Simulation summary

fluorine-passivated Si(100)-2×1 surface with a single F on every dimer atom, Cl atom (bonded to Si of the surface) of reacted SiHCl3 (split into Cl2FHSi (with F from the slab, with no bond to the surface) and Cl (on Si)), adsorbed at a surface density of 0.85 × 10¹⁴ per cm²
functional: r2SCAN+rVV10
remark: other products may be lower
bond length Cl-Si (to the surface): 2.05 Å
height above the adsorbate-free surface's top heavy atom: 0.4 Å

elementary step CNH$_2$* + * → CNH* + H* on Al$_3$Ti(110) with Al termination
functional: harmonic transition-state theory on rev-vdW-DF2
remark: this method missed its lab check on barriers
log10 of the forward rate constant in s⁻¹ (200 °C): 2.6
log10 of the forward rate constant in s⁻¹ (300 °C): 4.5
log10 of the forward rate constant in s⁻¹ (400 °C): 5.9
log10 of the backward rate constant in s⁻¹ (300 °C, per site at unit coverages): 4.5

wz-AlN:Ca,Ti with 8.33% Ca and 8.33% Ti as percentages of all cation sites, (0001) film, in-plane biaxial strain +2%, a single quasi-random Al$_{40}$Ca$_4$Ti$_4$N$_{48}$ configuration
functional: r2SCAN+rVV10
volume per cation site: 22.49 Å³
c/a ratio: 1.522
mean internal parameter u: 0.3928
mean in-plane stress (positive if tensile): 7.1 GPa

step Rh(CH$_3$CH(CH$_2$)CH$_3$)* → Rh* + CH$_3$CH(CH$_2$)CH$_3$* on the Al/Rh-terminated RhAl(110) surface
functional: rev-vdW-DF2
remark: this method missed its lab check
activation barrier from the adsorbed reactant: 0.89 eV